Within r²SCAN, amorphous iron-cobalt-silicon-boron (66 at.% Fe, 16 at.% Co, 6 at.% Si and 12 at.% B) (remark: a learned potential made the glass) is found to have a dens. of 7.450 g/cm3, an average coordination number of 12.4, a mean nearest-neighbour bond distance of 2.504 Å and a formation energy per atom (E_form) of 0.00195 eV per atom. Within r2SCAN+rVV10, non-crystalline Al17.3Hf9.4Si8.2Zr4.3O42.5N18.2 (remark: a learned potential made the glass) is found to have a dens. of 5.234 g/cm3, an E-modulus of 160 GPa, a cation coordination number (mean) of 4.91, a mean nearest-neighbour bond distance of 1.942 Å and a formation energy per atom (E_form) of -2.70 eV per atom. non-crystalline germanium-antimony-tellurium-sulfur (48 at.% Ge, 18 at.% Sb, 21 at.% Te and 13 at.% S) was studied in r2SCAN+rVV10 (remark: a learned potential made the glass), where its dens. equals 5.147 g/cm3, its E-modulus equals 35.4 GPa, its average coordination number equals 3.19, its mean nearest-neighbour bond distance equals 2.587 Å and its formation energy per atom (E_form) equals 0.0444 eV per atom. Within a learned potential, non-crystalline Si21.2Ta13.6O43.1N22.2 is found to have a dens. of 4.682 g/cm3, an atomic number density ρ_0 of 69.63 atoms/nm³ and a mean coordination number (CN) of cations of 4.408. Within r²SCAN, amorphous cobalt-iron-boron (48 at.% Co, 40 at.% Fe and 12 at.% B) (remark: a learned potential made the glass) is found to have a dens. of 8.042 g/cm3, an average coordination number of 12.4, a mean nearest-neighbour bond distance of 2.483 Å and a formation energy per atom (E_form) of 0.0371 eV per atom. Within r2SCAN+rVV10, amorphous Sn51Al24Si14Ga11 oxide (remark: a learned potential made the glass) is found to have a dens. of 5.197 g/cm3, an E-modulus of 124 GPa, a cation coordination number (mean) of 5.18, a mean nearest-neighbour bond distance of 1.949 Å and a formation energy per atom (E_form) of -2.23 eV per atom. Within r2SCAN+rVV10, amorphous Ge41As28Se16Te15 (remark: a learned potential made the glass) is found to have a dens. of 5.081 g/cm3, an E-modulus of 35.8 GPa, an average coordination number of 3.09, a mean nearest-neighbour bond distance of 2.521 Å and a formation energy per atom (E_form) of 0.0322 eV per atom. amorphous iron-hafnium-zirconium-boron (57 at.% Fe, 13 at.% Hf, 10 at.% Zr and 20 at.% B) was studied in r²SCAN (remark: a learned potential made the glass), where its dens. equals 8.608 g/cm3, its average coordination number equals 11.8, its mean nearest-neighbour bond distance equals 2.599 Å and its formation energy per atom (E_form) equals -0.0603 eV per atom. amorphous Co40B34Ni26 was studied in r²SCAN (remark: a learned potential made the glass), where its dens. equals 7.929 g/cm3, its average coordination number equals 11.8, its mean nearest-neighbour bond distance equals 2.322 Å and its formation energy per atom (E_form) equals -0.0681 eV per atom. non-crystalline germanium-tellurium-selenium (24 at.% Ge, 19.8 at.% Te and 56.2 at.% Se) was studied in a learned potential, where its dens. equals 4.342 g/cm3, its atomic number density ρ_0 equals 30.04 atoms/nm³ and its average coordination number equals 2.504. Within r²SCAN, amorphous zirconium-titanium-cobalt-silicon (39 at.% Zr, 21 at.% Ti, 13 at.% Co and 27 at.% Si) (remark: a learned potential made the glass) is found to have a dens. of 5.791 g/cm3, an average coordination number of 12.1, a mean nearest-neighbour bond distance of 2.923 Å and a formation energy per atom (E_form) of -0.464 eV per atom. Within r2SCAN+rVV10, non-crystalline silicon-selenium-sulfur (12 at.% Si, 29 at.% Se and 59 at.% S) (remark: a learned potential made the glass) is found to have a dens. of 2.616 g/cm3, an E-modulus of 10.2 GPa, an average coordination number of 2.24, a mean nearest-neighbour bond distance of 2.173 Å and a formation energy per atom (E_form) of -0.150 eV per atom. non-crystalline Sn17.8Zn15.4In6.3O60.5 was studied in r2SCAN+rVV10 (remark: a learned potential made the glass), where its dens. equals 6.354 g/cm3, its E-modulus equals 116 GPa, its cation coordination number (mean) equals 5.25, its mean nearest-neighbour bond distance equals 2.059 Å and its formation energy per atom (E_form) equals -1.71 eV per atom. Within r²SCAN, amorphous iron-cobalt-niobium-boron (67 at.% Fe, 18 at.% Co, 8 at.% Nb and 7 at.% B) (remark: a learned potential made the glass) is found to have a dens. of 7.883 g/cm3, an average coordination number of 12.5, a mean nearest-neighbour bond distance of 2.576 Å and a formation energy per atom (E_form) of 0.0787 eV per atom. amorphous tantalum-nickel-silicon-boron (62 at.% Ta, 7 at.% Ni, 23 at.% Si and 8 at.% B) was studied in r²SCAN (remark: a learned potential made the glass), where its dens. equals 13.09 g/cm3, its average coordination number equals 11.8, its mean nearest-neighbour bond distance equals 2.810 Å and its formation energy per atom (E_form) equals -0.240 eV per atom. Within r2SCAN+rVV10, non-crystalline In11.4Ga10Si10Ge5.5O63.1 (remark: a learned potential made the glass) is found to have a dens. of 4.826 g/cm3, an E-modulus of 95.6 GPa, a cation coordination number (mean) of 4.74, a mean nearest-neighbour bond distance of 1.913 Å and a formation energy per atom (E_form) of -2.17 eV per atom. Within a learned potential, amorphous Si65Y35 oxide is found to have a dens. of 3.287 g/cm3, an atomic number density ρ_0 of 71.15 atoms/nm³ and a mean coordination number (CN) of cations of 4.872. Within r2SCAN+rVV10, non-crystalline Si35.7Ba2.9Al2.5O20.6N38.3 (remark: a learned potential made the glass) is found to have a dens. of 3.181 g/cm3, an E-modulus of 176 GPa, a cation coordination number (mean) of 4.30, a mean nearest-neighbour bond distance of 1.887 Å and a formation energy per atom (E_form) of -1.71 eV per atom. amorphous tantalum-nickel (78 at.% Ta and 22 at.% Ni) was studied in r²SCAN (remark: a learned potential made the glass), where its dens. equals 15.26 g/cm3, its average coordination number equals 12.6, its mean nearest-neighbour bond distance equals 2.892 Å and its formation energy per atom (E_form) equals 0.0378 eV per atom. non-crystalline Zn34.1Si6.8In4.5O54.5 was studied in r2SCAN+rVV10 (remark: a learned potential made the glass), where its dens. equals 5.162 g/cm3, its E-modulus equals 93.1 GPa, its cation coordination number (mean) equals 4.26, its mean nearest-neighbour bond distance equals 1.953 Å and its formation energy per atom (E_form) equals -1.88 eV per atom. amorphous Al50Si38La12 oxynitride with 35% N was studied in a learned potential, where its dens. equals 3.461 g/cm3, its atomic number density ρ_0 equals 80.89 atoms/nm³ and its mean coordination number (CN) of cations equals 4.524. Within r2SCAN+rVV10, amorphous B50Al31Si19 oxide (remark: a learned potential made the glass) is found to have a dens. of 2.252 g/cm3, an E-modulus of 60.3 GPa, a cation coordination number (mean) of 3.63, a mean nearest-neighbour bond distance of 1.576 Å and a formation energy per atom (E_form) of -2.79 eV per atom. Within r2SCAN+rVV10, non-crystalline Si17.4B7.4La5.3Ti5.3O64.5 (remark: a learned potential made the glass) is found to have a dens. of 3.216 g/cm3, an E-modulus of 66.5 GPa, a cation coordination number (mean) of 4.45, a mean nearest-neighbour bond distance of 1.856 Å and a formation energy per atom (E_form) of -3.06 eV per atom. non-crystalline germanium-antimony-selenium (28 at.% Ge, 34 at.% Sb and 38 at.% Se) was studied in r2SCAN+rVV10 (remark: a learned potential made the glass), where its dens. equals 5.291 g/cm3, its E-modulus equals 30.8 GPa, its average coordination number equals 2.97, its mean nearest-neighbour bond distance equals 2.615 Å and its formation energy per atom (E_form) equals -0.0509 eV per atom.